Computed values

AlGaZnTe2Se2 [C2]
functional: r²SCAN+rVV10
Zn 3d orbital occupancy per atom: 10
zinc 3d band centre (filled states only, valence band top at zero): -6.86 eV
Ga 4s orbital occupancy per atom: 1.1
gallium 4s band centre (filled states only, valence band top at zero): -7.17 eV
Ga 4p orbital occupancy per atom: 1.8
Al 3p orbital occupancy per atom: 1.7

IrK2CsO4 [I4/mmm]
functional: r2SCAN meta-GGA
O 2p orbital occupancy per atom: 4.9
oxygen 2p band centre (filled states only, valence band top at zero): -2.79 eV

Ca2PuTe3 [Immm]
functional: r²SCAN+rVV10
Pu 6d orbital occupancy per atom: 2.0
Pu 5f orbital occupancy per atom: 5.7
Pu 5f-band center vs. E_F (occupied states): -0.68 eV
Te 5s orbital occupancy per atom: 1.7
Te 5s-band center vs. E_F (occupied states): -12.01 eV
Te 5p orbital occupancy per atom: 5.0

Cr2NbB4 [Immm]
functional: r2SCAN meta-GGA
Nb 4d orbital occupancy per atom: 4.1
Nb 4d-band center vs. E_F (occupied states): -4.30 eV
Cr 3d orbital occupancy per atom: 5.0
Cr 3d-band center vs. E_F (occupied states): -2.43 eV
B 2p orbital occupancy per atom: 2.5
B 2p-band center vs. E_F (occupied states): -5.13 eV

Nb5Ta6 [C2/m]
functional: r2SCAN meta-GGA
Ta 5d orbital occupancy per atom: 4.0
Ta 5d-band center vs. E_F (occupied states): -1.71 eV
Nb 4d orbital occupancy per atom: 4.3
Nb 4d-band center vs. E_F (occupied states): -1.65 eV

CaAg2Se2O6 [C2/m]
functional: r2SCAN meta-GGA
Ag 4d orbital occupancy per atom: 9.9
silver 4d band centre (filled states only, valence band top at zero): -1.75 eV
Se 4p orbital occupancy per atom: 2.2
selenium 4p band centre (filled states only, valence band top at zero): -5.24 eV
O 2p orbital occupancy per atom: 5.0
oxygen 2p band centre (filled states only, valence band top at zero): -3.04 eV

Na2LaCO7P [P2_1/m]
functional: r2SCAN meta-GGA
La 5d orbital occupancy per atom: 1.1
lanthanum 5d band centre (filled states only, valence band top at zero): -3.62 eV
La 4f orbital occupancy per atom: 0.2
lanthanum 4f band centre (filled states only, valence band top at zero): -2.36 eV
C 2p orbital occupancy per atom: 1.4
carbon 2p band centre (filled states only, valence band top at zero): -5.53 eV

AgCsO2 [Cmcm]
functional: r2SCAN meta-GGA
Cs 5p orbital occupancy per atom: 5.9
cesium 5p band centre (filled states only, valence band top at zero): -7.28 eV
Ag 4d orbital occupancy per atom: 9.0
silver 4d band centre (filled states only, valence band top at zero): -4.21 eV
O 2p orbital occupancy per atom: 5.0
oxygen 2p band centre (filled states only, valence band top at zero): -2.05 eV

Co10FeMn4Ge5 [R-3m]
functional: r2SCAN meta-GGA
Ge 4s orbital occupancy per atom: 1.4
Ge 4s-band center vs. E_F (occupied states): -10.14 eV
Ge 4p orbital occupancy per atom: 3.3
Ge 4p-band center vs. E_F (occupied states): -4.72 eV

C5H12N2O3 [P2/c]
functional: r²SCAN+rVV10
N 2p orbital occupancy per atom: 4.2
nitrogen 2p band centre (filled states only, valence band top at zero): -4.75 eV

Al5NiSc [P4/mmm]
functional: r2SCAN meta-GGA
Sc 3d orbital occupancy per atom: 2.2
Sc 3d-band center vs. E_F (occupied states): -2.32 eV
Ni 3d orbital occupancy per atom: 8.9
Ni 3d-band center vs. E_F (occupied states): -2.99 eV
Al 3p orbital occupancy per atom: 2.2
Al 3p-band center vs. E_F (occupied states): -3.88 eV

RuTl3O7 [Pbam]
functional: r2SCAN meta-GGA
Tl 6s orbital occupancy per atom: 0.8
Tl 6s-band center vs. E_F (occupied states): -5.83 eV
Tl 6p orbital occupancy per atom: 0.7
Tl 6p-band center vs. E_F (occupied states): -3.58 eV
Ru 4d orbital occupancy per atom: 5.5
Ru 4d-band center vs. E_F (occupied states): -4.36 eV

ordered ZrSb0.25As0.5P0.25 [P-6m2]
functional: r2SCAN meta-GGA
Zr 4d orbital occupancy per atom: 3.1
Zr 4d-band center vs. E_F (occupied states): -2.96 eV
Sb 5s orbital occupancy per atom: 1.5
Sb 5s-band center vs. E_F (occupied states): -9.90 eV
Sb 5p orbital occupancy per atom: 3.6
Sb 5p-band center vs. E_F (occupied states): -3.13 eV

lithium tetrahydroberyllate [P2_1/c]
functional: r2SCAN meta-GGA
H 1s orbital occupancy per atom: 1.2
hydrogen 1s band centre (filled states only, valence band top at zero): -1.91 eV

AlAuLa2Se5 [Cmc2_1]
functional: r²SCAN+rVV10
La 5d orbital occupancy per atom: 1.8
La 4f orbital occupancy per atom: 0.2
lanthanum 4f band centre (filled states only, valence band top at zero): -1.58 eV
Au 5d orbital occupancy per atom: 9.6
gold 5d band centre (filled states only, valence band top at zero): -3.67 eV
Al 3p orbital occupancy per atom: 1.7

CoY2S [Cmcm]
functional: r2SCAN meta-GGA
Y 4d orbital occupancy per atom: 2.1
Y 4d-band center vs. E_F (occupied states): -2.66 eV
Co 3d orbital occupancy per atom: 7.8
Co 3d-band center vs. E_F (occupied states): -2.21 eV
S 3p orbital occupancy per atom: 4.6
S 3p-band center vs. E_F (occupied states): -5.35 eV

La2IrAgZn [P21/m]
functional: r2SCAN meta-GGA
Ag 4d orbital occupancy per atom: 9.8
Ag 4d-band center vs. E_F (occupied states): -5.16 eV
Zn 3d orbital occupancy per atom: 10
Zn 3d-band center vs. E_F (occupied states): -7.36 eV

Cr2Zr2Ge2C [C2/m]
functional: r2SCAN meta-GGA
Ge 4p orbital occupancy per atom: 3.0
Ge 4p-band center vs. E_F (occupied states): -3.73 eV
C 2p orbital occupancy per atom: 3.3
C 2p-band center vs. E_F (occupied states): -4.00 eV

Bi2PtCa [P4/nmm]
functional: r²SCAN+rVV10
Pt 5d orbital occupancy per atom: 9.2
Pt 5d-band center vs. E_F (occupied states): -3.28 eV
Bi 6s orbital occupancy per atom: 1.9
Bi 6s-band center vs. E_F (occupied states): -11.10 eV
Bi 6p orbital occupancy per atom: 3.6
Bi 6p-band center vs. E_F (occupied states): -2.91 eV

La4O3Br4 [Pmm2]
functional: r2SCAN meta-GGA
La 5d orbital occupancy per atom: 1.4
lanthanum 5d band centre (filled states only, valence band top at zero): -4.33 eV
La 4f orbital occupancy per atom: 0.2
lanthanum 4f band centre (filled states only, valence band top at zero): -4.42 eV
O 2p orbital occupancy per atom: 4.7
oxygen 2p band centre (filled states only, valence band top at zero): -5.00 eV

PtMg8Ge2 [C2/m]
functional: r2SCAN meta-GGA
Pt 5d orbital occupancy per atom: 9.5
Pt 5d-band center vs. E_F (occupied states): -3.66 eV
Ge 4s orbital occupancy per atom: 1.8
Ge 4s-band center vs. E_F (occupied states): -8.85 eV
Ge 4p orbital occupancy per atom: 4.5
Ge 4p-band center vs. E_F (occupied states): -2.97 eV

Al2Au8Cu3 [C2/m]
functional: r2SCAN meta-GGA
Cu 3d orbital occupancy per atom: 9.8
Cu 3d-band center vs. E_F (occupied states): -2.64 eV
Au 5d orbital occupancy per atom: 9.7
Au 5d-band center vs. E_F (occupied states): -4.64 eV
Al 3p orbital occupancy per atom: 2.5
Al 3p-band center vs. E_F (occupied states): -4.11 eV

Pd6MnW [P4/mmm]
functional: r2SCAN meta-GGA
W 5d orbital occupancy per atom: 4.7
W 5d-band center vs. E_F (occupied states): -3.66 eV
Mn 3d orbital occupancy per atom: 5.4
Mn 3d-band center vs. E_F (occupied states): -3.31 eV
Pd 4d orbital occupancy per atom: 9.3
Pd 4d-band center vs. E_F (occupied states): -3.45 eV

Sr5Al2Sb6 [Pbam]
functional: r²SCAN+rVV10
Al 3p orbital occupancy per atom: 2.0
Sb 5s orbital occupancy per atom: 1.7
antimony 5s band centre (filled states only, valence band top at zero): -9.03 eV
Sb 5p orbital occupancy per atom: 4.3
antimony 5p band centre (filled states only, valence band top at zero): -2.03 eV

BaCu2Te2 [I4/mmm]
functional: r²SCAN+rVV10
Te 5p orbital occupancy per atom: 5.1
tellurium 5p band centre (filled states only, valence band top at zero): -3.43 eV

IrPtGe2 [P21/m]
functional: r2SCAN meta-GGA
Ge 4p orbital occupancy per atom: 2.7
Ge 4p-band center vs. E_F (occupied states): -4.48 eV

C18H16CoN14O2 [P-1]
functional: r²SCAN+rVV10
N 2p orbital occupancy per atom: 3.4
nitrogen 2p band centre (filled states only, valence band top at zero): -4.72 eV
H 1s orbital occupancy per atom: 0.6
hydrogen 1s band centre (filled states only, valence band top at zero): -7.36 eV

PaHSeBr [R3m]
functional: r²SCAN+rVV10
Pa 6d orbital occupancy per atom: 2.5
Pa 5f orbital occupancy per atom: 1.8
Pa 5f-band center vs. E_F (occupied states): -1.69 eV
H 1s orbital occupancy per atom: 1.0
H 1s-band center vs. E_F (occupied states): -5.09 eV
Se 4p orbital occupancy per atom: 4.3

Ga2IrTi3 [C2/c]
functional: r2SCAN meta-GGA
Ga 4p orbital occupancy per atom: 2.5
Ga 4p-band center vs. E_F (occupied states): -3.35 eV

Mn2FeSe4 [C2/m]
functional: r2SCAN meta-GGA
Mn 3d orbital occupancy per atom: 5.3
Mn 3d-band center vs. E_F (occupied states): -3.37 eV
Fe 3d orbital occupancy per atom: 6.3
Fe 3d-band center vs. E_F (occupied states): -3.93 eV
Se 4p orbital occupancy per atom: 4.8
Se 4p-band center vs. E_F (occupied states): -3.34 eV

Mn2ScBC [Cmcm]
functional: r2SCAN meta-GGA
Sc 3d orbital occupancy per atom: 1.8
Mn 3d orbital occupancy per atom: 5.8
Mn 3d-band center vs. E_F (occupied states): -2.63 eV
B 2p orbital occupancy per atom: 2.7
B 2p-band center vs. E_F (occupied states): -3.42 eV
C 2p orbital occupancy per atom: 3.4

SrNaP3O9 [P-1]
functional: r2SCAN meta-GGA
P 3p orbital occupancy per atom: 1.1
phosphorus 3p band centre (filled states only, valence band top at zero): -5.35 eV
O 2p orbital occupancy per atom: 5.0
oxygen 2p band centre (filled states only, valence band top at zero): -2.54 eV